First-principles data

The (1 0 0) facet of Ba2 Ge2 O1 S6 Zn1 (P-421m) (S termination above Ba) was studied in r2SCAN meta-GGA, where its filled surface-state position with respect to the VB maximum equals 0.60 eV and its scalar surface stress ½ Tr f (positive if tensile) equals 0.9 N/m.
Within r2SCAN+rVV10, the (1 0 0) facet of As4 Ba2 Sr1 (Fdd2) (As termination above As and Ba2Sr) is found to have a filled surface-state position with respect to the VB maximum of 0.37 eV and a scalar surface stress ½ Tr f (positive if tensile) of -0.9 N/m.
Within r2SCAN+U, the (0001) facet of Cr2 O12 S3 (R-3) (CrO3 termination above 3 O) is found to have a filled surface-state position with respect to the VB maximum of 0.22 eV and a scalar surface stress ½ Tr f (positive if tensile) of -0.1 N/m.
The (0 1 0) facet of Fe2 Ge1 O5 (P-1) (Fe2O4 termination above FeGe2O4) was studied in r2SCAN+U, where its filled surface-state position with respect to the VB maximum equals 0.11 eV and its scalar surface stress ½ Tr f (positive if tensile) equals -1.1 N/m.